The recoil ejection of Hf(NH3) from the surface of aminated monoclinic HfO2(001), with 3.8 bridging NH2 and 3.8 bridging OH per nm², then modified (added HF: 0.9 per nm²) (centre-of-mass kick of 19.27 eV on Hf(NH₃) along the outward normal, anchored by 5 Hf-O and 1 Hf-F bonds, Hf lying 2.72 Å under the highest atom, 1.06 nm² cell, 0 K, one trajectory) was studied in r²SCAN molecular dynamics (remark: may be off, as the trajectory didn't conserve energy well), where its ΔPE at 130.3 fs equals 11.83 eV, its ΔPE at 161.8 fs equals 11.98 eV, its ΔPE at 196.3 fs equals 13.21 eV, its ΔPE at 241.3 fs equals 14.47 eV, its ΔPE at 292.3 fs equals 15.15 eV and its ΔPE at 347.8 fs equals 13.06 eV.
Within HSE06 ΔSCF on r²SCAN geometries, the Mo(In)-Oᵢ associate in cubic indium oxide (charge +1, on the In site with 6 O at 2.13 to 2.23 Å, atom: O with 1 Mo at 1.92 Å and 3 In at 2.27 to 2.38 Å, 1.9 Å from the defect) (remark: such values missed their lab check) is found to have an O 1s core-level shift relative to the perfect crystal of 0.94 eV.
Interstitial P (Pᵢ) diffusion in vanadium disilicide (VSi₂) [P6₂22] (migration through the Si site with P kicking out its occupant, in the [001] direction of maximum diffusivity) was studied in r²SCAN+rVV10 + harmonic transition-state theory on rescaled r²SCAN geometries and vibrations (remark: not checked against measurements; one saddle of the network is mostly a move of host atoms, with an assumed prefactor; a lower path may have been missed; most of the impurity would be trapped at vacancies, so a measured diffusivity would be lower), where its log₁₀ D (D in m²/s) at 100 °C equals -25.7, its log₁₀ D (D in m²/s) at 400 °C equals -16.8, its log₁₀ D (D in m²/s) at 800 °C equals -12.8, its diffusion E_a (local Arrhenius slope, 400 °C) equals 1.46 eV and its log₁₀[D₀/(m² s⁻¹)] at 400 °C equals -5.9.
An In atom (bonded to 6 O; 3.85 Å from the defect) at an O vacancy holding one H (charge +1; as H on metal; the missing O was bonded to 2 In and 2 Ga; nearest metals Ga at 2.0 Å, In at 2.0 Å, In at 2.2 Å, Ga at 2.5 Å and Ga at 3.7 Å) in amorphous indium gallium oxide with an atomic In:Ga ratio of 2:1 was studied in HSE06 on r²SCAN geometries (remark: such values missed their lab check, which had only other elements; a learned potential made the glass), where its C_Q (e²qQ/h) of ¹¹⁵In equals -160 MHz.
Within r²SCAN, an O atom (bonded to 3 In and 1 Ga; 2.83 Å from the defect) at interstitial H (charge -1; as a hydroxyl; nearest metals In at 2.6 Å, Zn at 2.6 Å, In at 2.7 Å, Ga at 2.8 Å and Ga at 3.0 Å) in amorphous In-Ga-Zn-O (In:Ga:Zn = 3:2:1) (remark: such values missed their lab check; a learned potential made the glass; it may ionize in a larger cell; metals trap two of the electrons, and in HSE06 such forms are almost never as stable as charge +1; the sign means little, as η is near 1) is found to have a C_Q (e²qQ/h) of ¹⁷O of -3.58 MHz and a quadrupole asymmetry parameter η of 0.93.
An ordered monolayer of the thiol C12H26S (R-SH → RS* + H*, R = dodecyl, H* on a surface anion) on bare hexagonal La2O3(0001) (2.99 molecules per nm², 2 per cell) was studied in BEEF-vdW on rev-vdW-DF2 geometries (remark: not checked against measurements; includes a rearrangement of the surface), where its average reaction energy per adsorbate (uncoated surface and gas as reference, negative = favourable) equals -1.52 eV.
Within HSE, the Hf(Si)-Cuᵢ associate in low quartz (silica) (charge +2, spin 1/2, about C1 symmetry, nucleus: O with 2 Si at 1.62 to 1.65 Å, 2.61 Å from the atom with the most spin) is found to have a ¹⁷O A_iso of -8.82 MHz, a ¹⁷O anisotropic hfi parameter (A∥ − a)/2 of -2.34 MHz, a ¹⁷O quadrupole coupling constant of -4.92 MHz, a η of 0.72, a N↑ − N↓ in the atom's Voronoi cell of 0.011 electrons and an integrated s spin density inside the atomic PAW sphere of 0.001 electrons.
Within ωB97M-V//r²SCAN+rVV10, the reaction Ti* + SiBr4(g) → [1 Si in Ti's place]* + TiBr4(g) at a top Ti atom (originally bonded to 5 O) on pristine rutile TiO₂(110) (A = 1.15 nm² per surface cell) (remark: not checked against measurements; sensitive to the slab's thickness) is found to have a reaction energy of the conversion of -0.25 eV.
substitutional fluorine on the sulfur sublattice of an unsupported 2H-MoS₂ monolayer at 2% tensile biaxial strain was studied in HSE (remark: such sites, shapes and spins missed their lab check), where its N_↑ − N_↓ (q = +1) equals 0.0 μB, its d_min(F–Mo) in charge state +1 equals 2.21 Å, its Bader charge on F (q = +1) equals -0.73 e, its N_↑ − N_↓ (q = 0) equals 1 μB, its d_min(F–Mo) in charge state 0 equals 2.14 Å and its Bader charge on F (q = 0) equals -0.74 e.
Within LAK with a full core hole on r²SCAN geometries, an O atom (neighbours Ga at 1.89 Å (which has 4 O), Ga at 1.93 Å (4 O), Ga at 1.94 Å (4 O); 2.22 Å from the defect) at an O vacancy (charge +2; the missing O was bonded to 3 Ga; nearest metals Ga at 2.2 Å, Ga at 2.3 Å, Ga at 2.4 Å, Ga at 2.9 Å and Ga at 3.3 Å) in amorphous gallium zinc oxide with an atomic Ga:Zn ratio of 5:1 (broadening = 1 eV, energy calibrated to expt. ZnO peak) (remark: not checked against measurements; a learned potential made the glass) is found to have an O K-edge XANES peak height (absolute cross section, peak 1 of 2) of 1.52 Mb and a peak absorption cross section at the oxygen K edge (2nd peak out of 2) of 0.40 Mb.
Within r²SCAN, the Li(Ga)-Zn(Ga) associate in hexagonal gallium nitride (net magnetization 2 μB (q = +1), 1 μB (q = 0)) (remark: the spin is unsure; from an extrapolated curve; such values missed their lab check) is found to have a Franck–Condon relaxation energy in charge state +1 after a vertical transition from charge state 0 of 0.68 eV and a S (q = +1, from the q = 0 geometry) of 16.
A Cl atom (in Cl2Sn; bonded to Sn, and to Ti of the surface; one of 2 alike) of reacted SnCl4 (split into Cl2Sn (on Si and Ti) and 2 × Cl (on Ti)) on bare, unpassivated (001) surface of the C54 polymorph of TiSi₂ (surface coverage 0.64 nm⁻²) was studied in r²SCAN+rVV10 (remark: the thin slab distorts; the surface is metastable, as it has a lower form; other products may be lower), where its bonded Cl–Sn distance equals 2.81 Å, its d(Cl–Ti_surf) equals 2.34 Å and its height above the topmost non-hydrogen atom of the adsorbate-free surface equals 2.3 Å.
The As(Ga)-Mg(Ga) associate in zinc-blende gallium arsenide (minimum-energy configuration at every charge state) was studied in DD-r²SCAN, where its lowest principal value of the force dipole tensor at defect charge q = +1, Fermi level at the top of the valence band (positive when it dilates the crystal) equals 5.2 eV, its intermediate principal value of the elastic dipole tensor (positive = expansive) for charge state +1, Fermi level at the VBM equals 5.6 eV and its largest principal value of the elastic dipole tensor in charge state +1 with the Fermi level at the VBM (positive for lattice expansion) equals 5.6 eV.
Within HSE06 ΔSCF on r²SCAN+rVV10 geometries, an O atom (in HO2Ru; bonded to Ru, and to 2 Si of the surface) of reacted RuO4 (split into HORu (with H from the slab, on C) and 3 × O (on Si)) on Si(111) with CH₃ chemisorbed on all top-layer Si atoms, one per atom (surface coverage 0.87 nm⁻²) (remark: not checked against measurements; other products may be lower) is found to have an O 1s binding energy minus that of O bonded to Ru in gaseous RuO₄ of -3.58 eV.
a free-standing (011) slab of polar orthorhombic (Pca21) Hf₀.₅Zr₀.₅O₂ with 8 cation layers (spontaneous polarization along c, Hf/Zr/Hf/Zr plane sequence, top and bottom surfaces each with 1 HCl added per 37 Å²) was studied in LDA on r²SCAN+rVV10 geometries (remark: not checked against measurements; it may have no barrier to the lower form; sensitive to the arrangement of H; only metastable), where its electron potential energy in vacuum outside the positive polar surface minus that outside the negative one equals -1.82 eV.
gaseous InCl2(hfac) (name: dichloro(hexafluoroacetylacetonato)indium) was studied in G0W0@ωB97X-D3(BJ)//ωB97X-D3(BJ) (remark: not checked against measurements), where its binding energy of occupied level 20 counted down from the HOMO, degenerate levels counted once equals 21.0 eV, its binding energy of occupied level 21 counted down from the HOMO, degenerate levels counted once equals 21.8 eV, its binding energy of occupied level 22 counted down from the HOMO, degenerate levels counted once equals 22.7 eV, its binding energy of occupied level 23 counted down from the HOMO, degenerate levels counted once equals 24.4 eV, its binding energy of occupied level 24 counted down from the HOMO, degenerate levels counted once equals 24.4 eV and its binding energy of occupied level 25 counted down from the HOMO, degenerate levels counted once equals 24.6 eV.
The etch step (*N)2(*NH)SiF + HF(g) + HF(g) → (*N)2SiF2 + *NH2 + HF(g) (HF breaking the Si-N back bond (to *NH), with a second HF as the proton's relay) on NH₂/NH-terminated a-Si₃N₄ (4.3 NH₂ nm⁻², 4.3 NH nm⁻²) (Si site with initial bond lengths Si-F 1.61 Å and Si-N 1.70, 1.78, 1.82 Å, breaking the 1.70 Å bond, 1.16 nm² cell) was studied in r²SCAN+rVV10 (remark: not checked against measurements; its edge-sharing tetrahedra may be unusually reactive; one patch of a glass that a learned potential made; one site of one small amorphous model; the path runs on past a lower adduct; the surface is metastable, as it has a lower form), where its overall reaction energy (isolated reactants to isolated products) equals 1.15 eV, its relative energy of the adsorbed product state (separated reactants = 0) equals 0.41 eV and its E_des of the gaseous product equals 0.73 eV.
Within transition-state theory on r²SCAN+rVV10 with PBEsol's prefactor, a single Ir adatom at an A step (with a square microfacet) of Pt(111) (remark: this method missed its lab check on barriers; functionals disagree on its spin; the slab's magnetism may be an artefact) is found to have a single-path hop rate of a step-attached adatom along the step foot at 25 °C of 8.4e-06 s⁻¹, a single-path hop rate of a step-attached adatom along the step foot at 100 °C of 0.029 s⁻¹, a single-path hop rate of a step-attached adatom along the step foot at 250 °C of 320 s⁻¹ and a single-path hop rate of a step-attached adatom along the step foot at 400 °C of 55000 s⁻¹.
vacant O site in amorphous In–Ti oxide (In:Ti = 5:1) (per-site values, averaged) was studied in DD-PBE0 + transition-state theory with r²SCAN prefactors (remark: a learned potential made the glass; not checked against measurements; only 9 of 24 sites gave a value; in r2SCAN it would probably ionise first at most sites; a larger cell would probably lower r2SCAN's barrier at most sites), where its log10(rate/s⁻¹) at T = 100 °C, vacancy migration by the lowest-barrier single hop, charge 0 equals -6.4, its log10(rate/s⁻¹) at T = 250 °C, vacancy migration by the lowest-barrier single hop, charge 0 equals -0.8 and its log10(rate/s⁻¹) at T = 400 °C, vacancy migration by the lowest-barrier single hop, charge 0 equals 2.3.
AlClI₂* dissociating to AlClI* + I* on Al/Cu-terminated θ-CuAl₂(101) was studied in harmonic transition-state theory on rev-vdW-DF2 (remark: this method missed its lab check on barriers), where its log10(k_f/s⁻¹) at 200 °C equals 12.3, its log10(k_f/s⁻¹) at 300 °C equals 12.3, its log10(k_f/s⁻¹) at 400 °C equals 12.3, its log10 of the reverse reaction rate per site in s⁻¹ at unit coverages and 300 °C equals 11.4 and its common logarithm of the reaction probability per molecule striking the surface from the gas at 300 °C equals 0.0.
Within r²SCAN, a Zn atom (bonded to 4 O; 2.47 Å from the defect) at an O vacancy with one H 2.5 Å away (charge -1; as H on metal; the missing O was bonded to 1 Ga and 3 Zn; the metals nearest to the vacant site are Ga at 1.6 Å, Zn at 1.6 Å, Zn at 1.7 Å, Zn at 2.5 Å and Ga at 3.2 Å) in amorphous gallium zinc oxide with an atomic Ga:Zn ratio of 1:5 (remark: such values missed their lab check; a learned potential made the glass; metals trap two of the electrons, and in HSE06 such forms are almost never as stable as charge +1) is found to have a zinc-67 quadrupolar coupling C_Q of 32.8 MHz and a quadrupole asymmetry parameter η of 0.64.
The reaction Cl(g) → Cl(surface) on Cl adsorbed on clean Pd(100), coverage 6.6 nm⁻² (A = 1.21 nm² per surface cell) was studied in rev-vdW-DF2//r²SCAN+rVV10 (remark: r2SCAN+rVV10 missed its lab check; its electronic state is in doubt; r2SCAN+rVV10's magnetism here may be an artefact), where its avg. reaction energy, zero to current coverage equals -3.17 eV.
Within harmonic transition-state theory on rev-vdW-DF2, the surface step chd* → cyclo[CH₂CHCHCHCHCH]* + H* on the Ru(0001) surface carrying 5.9 preadsorbed CH₃ per nm² (1.02 nm² cell, chd: 1,3-cyclohexadiene) (remark: this method missed its lab check on clean surfaces' barriers; may be too fast, as any rise to the separated fragments isn't counted) is found to have a log10(k_f/s⁻¹) at 200 °C of 11.3, a log10(k_f/s⁻¹) at 300 °C of 11.7 and a log10(k_f/s⁻¹) at 400 °C of 11.9.
Within LC-ωPBE-D3(BJ)/SMD//B3LYP-D4 with no outer waters, the aqueous conversion of [Ca(C4H4O6)(OH)(H2O)4]⁻ (distorted octahedral, singlet, ligand bound by 1 carboxyl O, protonated at alcohol O ×2) to [Ca(C4H3O6)(H2O)5]⁻ (pentagonal bipyramidal, singlet, ligand bound by 1 alcohol O and 1 carboxyl O, protonated at alcohol O) (balanced by liquid water; ligand, in any protonation state: L-tartrate) (remark: not checked against measurements) is found to have a Gibbs energy change under standard-state conditions at 25 °C of 4.7 kJ/mol.